First-principles data

cyclo[CCCH2CH2CHCHCHCH2] adsorbed on Al/Ir-terminated IrAl(110) was studied in r²SCAN+rVV10//rev-vdW-DF2 (remark: the same calculation in rev-vdW-DF2 missed its lab check), where its formation energy (reference species: CH4(g), H2(g)) equals 8.10 eV. An O atom (bonded to 2 Ga and 1 Zn; 2.66 Å from the defect) at interstitial H (charge -1; as H on metal; nearest metals Ga at 1.7 Å, Ga at 1.7 Å, Ga at 2.8 Å, Ga at 3.1 Å and Zn at 3.3 Å) in amorphous multicomponent oxide with In, Ga and Zn cations in a mole ratio of 2:1:1 was studied in r2SCAN (remark: not checked against measurements; a learned potential made the glass; usually not the lowest form at this charge; without the cell's charged background, about 0.2 eV higher per unit of positive charge; with the core hole its sign may differ), where its initial-state contribution to the O 1s binding energy shift from the average over O atoms in the defect-free film equals -0.19 eV and its initial-state contribution to the O 1s binding energy shift, referenced to the same atom with no defect present equals 0.15 eV. Within ωB97M-V//ωB97X-D3(BJ), gas-phase CH2I⁺ formation via e⁻ + CF3CH2I → CF3 + CH2I⁺ + 2e⁻ (parent molecule: 1,1,1-trifluoro-2-iodoethane) is found to have an Eth (thermochemical, 0 K) of 12.53 eV. Within HSE06//r²SCAN+rVV10, rearranged, initially bare β-Si3N4(0001) with 4.0 N/nm² each replaced by 3 Cl (A = 1.50 nm² per surface cell) (remark: a rebuilt layer, which a real surface needn't reach) is found to have a highest occupied energy level in the top half of the slab with respect to vacuum of -8.02 eV and a lowest empty level of the top half of the slab, measured from vacuum of -3.20 eV. A C atom (in C9H17HfN2O3; bonded to H, 2 C and Hf; C-C 1.38 to 1.42 Å, C-Hf 2.52 Å) of the adsorbed product of the step O-Hf(C5H5)(NMe2)2* + O3 → O-Hf(NMe2)2(C5H5O3)* (earlier: HfCp(NMe2)3 binds at O-H and loses NMe2 as HNMe2) on hydroxylated monoclinic HfO2(-111), with 2.3 terminal OH and 2.3 bridging OH per nm² (coverage 0.76 per nm²) was studied in PBEsol ΔSCF on r²SCAN+rVV10 geometries (remark: its lab check passed, but had no case like this; the product may have lower forms), where its C 1s BE (vs. E_vac of the adsorbate-free surface, one-point calibration to experiment) equals 289.98 eV. Within transition-state theory on rev-vdW-DF2//r²SCAN+rVV10, the etch step (*O)SiF3 + HF(g) + NH3(g) → *OH + NH3(g) + SiF4(g) (HF breaking the last Si-O back bond, with NH3 as the proton's relay; once the site has reacted with 2 HF) on amorphous SiO2 surface with an OH density of 4.1 nm⁻² (initial bond lengths at one Si site: Si–F 1.56, 1.57, 1.57 Å, Si–O 1.60 Å, cell area 1.45 nm²) (remark: r2SCAN+rVV10 missed its lab check on barriers; one patch of a glass that a learned potential made; one site of one small amorphous model; the products lie above the transition state; the surface is metastable, as it has a lower form) is found to have a log10 of the kinetic constant in s⁻¹ for going from an intermediate over the transition state at 25 °C of 6.6, a log10 of the kinetic constant in s⁻¹ for going from an intermediate over the transition state at 250 °C of 9.6 and a log10 of the kinetic constant in s⁻¹ for going from an intermediate over the transition state at 600 °C of 11.2. Within harmonic transition-state theory on RPBE//rev-vdW-DF2, *Rh(CH2CHCH2) → *Rh(CH2CHCH) + *H over Rh(211) is found to have a decadic logarithm of the forward rate coefficient in s⁻¹ at 200 °C of 9.2, a decadic logarithm of the forward rate coefficient in s⁻¹ at 300 °C of 9.8, a decadic logarithm of the forward rate coefficient in s⁻¹ at 400 °C of 10.3 and a log10 of the reverse reaction rate per site in s⁻¹ at unit coverages and 300 °C of 9.4. A Cu interstitial defect in alpha-quartz GeO2 (P3_121) was studied in HSE06 (remark: a lower state may be missing; a less sure level; may be too deep; less sure for a partly filled d or f shell; the host's gap may be too narrow; this method missed its lab check), where its (+/0) charge transition level above the VBM equals 5.62 eV and its (+/0) charge transition level below the CBM equals 0.24 eV. one adsorbed Ru atom on an Pd(100) substrate was studied in transition-state theory on PBEsol (remark: the same calculation in r2SCAN+rVV10 missed its lab check on barriers; the prefactor is assumed, and may be tenfold off), where its atomic exchange rate per path, adatom with surface atom, at 25 °C equals 18000 s⁻¹, its atomic exchange rate per path, adatom with surface atom, at 100 °C equals 810000 s⁻¹, its atomic exchange rate per path, adatom with surface atom, at 250 °C equals 6.3e+07 s⁻¹ and its atomic exchange rate per path, adatom with surface atom, at 400 °C equals 7.1e+08 s⁻¹. wurtzite-type GaN with yttrium substituted on 16.7% of the cation sites ((0001) thin film under +1% biaxial strain, one quasirandom Ga40Y8N48 supercell, monodomain state) was studied in PBEsol (remark: the same calculation in r2SCAN+rVV10 missed its lab check), where its out-of-plane d33,f of a substrate-clamped film equals 6.24 pm/V. a free-standing ZrO2 slab (parent phase: non-polar orthorhombic Pbcn, orientation: (100), cation layers: 6) (planes indexed in a 5.0 × 5.6 × 5.2 Å lattice, strained by -1.5% along both in-plane axes, bare surfaces) was studied in r²SCAN+rVV10 (remark: not checked against measurements; the Pbcn crystal isn't quite a minimum; the film left that phase as it relaxed, and what it became depends on the search), where its surface excess stress per side of the slab, parallel to the 5.11 Å cell axis (negative if compressive) equals 0.21 N/m, its surface excess stress per side of the slab, at right angles to the 5.11 Å cell axis (negative if compressive) equals 5.22 N/m and its magnitude of the excess shear stress per face along the 5.11 Å cell edge equals 0.00 N/m. Within RPBE//rev-vdW-DF2, cyclo[CH(O)CHCHCHCHCH] adsorbed on Ru(10-15) (remark: the same calculation in rev-vdW-DF2 missed its lab check) is found to have a formation energy (gas-phase references: H2O, CH4, H2) of 7.07 eV. A Sr atom occupying a Si lattice site in zinc blende GeSi was studied in HSE06, where its shortest Sr–Ge bond length, q = -2 equals 2.81 angstrom and its strontium displacement from the lattice site in the -2 charge state equals 1.19 angstrom. Within r2SCAN, interstitial Pt in PtAl (P213) is found to have a relaxation volume in a 216-site supercell of 27.6 Å3, a shortest defect–Al distance of 2.26 angstrom and a Bader charge of the Pt defect atom of -1.82 e. Within r2SCAN, interstitial H in amorphous InGaZnO4 of low density (5.53 g/cm³) (charge +1, as a hydroxyl whose O is bonded to Zn at 1.98 Å, In at 2.15 Å, In at 2.49 Å, with the next O 1.55 Å from H) (remark: a learned potential made the glass; this method's wavenumbers just missed their lab check) is found to have a harmonic O-H stretching frequency of 2668 cm-1, an O-H bond length of 1.020 angstrom and a Bader charge of H of 0.62 e. the gas-phase ligand exchange Ir(EtCp)(cod) + Al(CH3)3 → Ir(CH3)(cod) + Al(EtCp)(CH3)2 (cod: 1,5-cyclooctadiene) was studied in ωB97X-D3(BJ), where its reacting Ir-C bond length in reactant 1 equals 2.21 angstrom, its Mayer bond order in reactant 1 of the Ir–C bond involved in the reaction equals 1.95, its first reactant's Hirshfeld charge on iridium equals 0.19 e, its r(Al-C) for the reacting bond of reactant 2 equals 1.96 angstrom, its MBO of the reacting Al–C bond in reactant 2 equals 1.05 and its Hirshfeld charge of the aluminum atom in the second reactant equals 0.59 e. The band of the umbrella of CH3 bonded to N (2 modes per cell) at the reacting site after the step O-H* + SiMe2(NMe2)2 → O-SiMe2(NMe2)* + HNMe2 on hydroxylated α-Al2O3(0001) (15.3 bridging OH/nm²) (A_cell = 1.4 nm²) was studied in PBEsol (remark: such values missed their lab check in r2SCAN+rVV10; the product may have lower forms), where its harmonic freq. (intensity-weighted avg.) equals 1370 cm-1. Within RPBE//r²SCAN+rVV10, the reaction Ru(EtCp)(dmpd) → Ru(dmpd)* + EtCp* (Ru(EtCp)(dmpd) = (2,4-dimethylpentadienyl)(ethylcyclopentadienyl)ruthenium) on bare Cu(111) slab (slab cell with a surface area of 0.88 nm²) (remark: not checked against measurements) is found to have an energy of the adsorbed products relative to the separated reactants of 2.43 eV. Within r²SCAN-D4//PBE0-D3(BJ), the gas-phase reaction TiMe(NMe2)3 → Ti(NMe2)3 + Me is found to have a bond dissociation enthalpy at 298 K of 266.4 kJ/mol. Within r²SCAN on HSE06 geometries, a La atom occupying a Hf lattice site in HfZrO4 (Pc) (polar orthorhombic phase, Hf and Zr in alternate (001) planes, charge +2, spin 3/2, about C1 symmetry, nucleus: O with 2 Hf at 2.14 to 2.19 Å, 1 O at 2.29 Å and 1 Zr at 2.31 Å, with the most spin) (remark: a lower, rearranged state exists; the defect's images may have set the spin's place) is found to have a ¹⁷O NQCC of -8.06 MHz and a Voronoi spin population of the atom of 0.565 electrons. A Ga atom (bonded to 3 C, and to Si of the surface) of intact adsorbed GaEt3 on bare Si(100), with buckled dimers (p(2×2)) (coverage 0.85 per nm²) was studied in HSE06 ΔSCF on r²SCAN+rVV10 geometries (remark: not checked against measurements; at best metastable, as a reacted form is lower), where its core-level Ga 2p3/2 binding-energy shift (relative to Ga bonded to 3 C in gaseous GaEt3) equals -2.41 eV. gaseous ZrCl4(PH3) (name: tetrachloro(phosphine)zirconium) was studied in B2GP-PLYP-D3(BJ)//ωB97X-D3(BJ) (remark: not checked against measurements), where its VIE equals 10.40 eV, its adiabatic IE equals 9.65 eV, its electron affinity (vertical) equals 0.93 eV, its adiabatic electron affinity (EA_a) equals 1.41 eV and its VDE of the anion equals 1.82 eV. Within rev-vdW-DF2 on r²SCAN+rVV10 geometries, the reaction Ti-O + H2 → Ti-H + H-O of one molecule with one Ti-O bond in vitreous TiO2 (breaking one 1.83 Å bond, chosen for its low saddle-point energy, between an attacked Ti with 6 O ligands and a leaving O linking 2 Ti at an angle of 146°) (remark: barely checked against measurements; a learned potential made the glass; other bonds change too; probably about 0.2 eV too low, to judge by coupled cluster on molecules; the search is unsure in glasses with a metal; reducing the cations instead may be far more favourable; the attacked bond doesn't fully break; a higher saddle may lie on the way) is found to have an E(TS) − E(free molecule) − E(empty glass) of 1.24 eV and an ETS − E(lowest state of the molecule beside the bond) of 0.86 eV. The reaction Al(NH3)2* + 3 F* → Al vacancy + AlF3(NH3)2(g) at a top Al atom (originally bonded to 4 F and 2 O) on amorphous AlOF (in a rebuilt form of the surface, 1.39 nm² cell) was studied in r²SCAN+rVV10 (remark: not checked against measurements; a state may be metastable; one site of one small amorphous model), where its E_des(etch product) equals 4.33 eV.